DFT results

DFT (r2SCAN) gives monoclinic MnIr$_{5}$ (Cm) a logarithmic derivative of the magnetic moment with respect to volume of 1.07 and a modulus of hydrostatic compression of 305 GPa.
DFT (r2SCAN) predicts that Sn-119 Mossbauer data on monoclinic NiPdSn (P2$_{1}$/m) has a Sn Mössbauer isomer shift with respect to CaSnO$_{3}$ or SnO$_{2}$ of 1.64 mm/s, a tin quadrupole splitting Δ of 0.56 mm/s, a principal EFG component V$_{zz}$ at the Sn site of -6.54 ×10²¹ V/m² and a η$_{Q}$(Sn) of 0.40.
DFT (r2SCAN) predicts that monoclinic In$_{6}$Sn$_{2}$Bi (C2/c) has a mean In Bader volume of 26.6 Å³, a mean Sn Bader volume of 29.8 Å³ and a mean Bi Bader volume of 33.8 Å³.
DFT (r2SCAN) gives rhombohedral Ag(BF$_{4}$)$_{3}$ (R3c) a saturation magnetisation μ_0M_s of 0.11 T.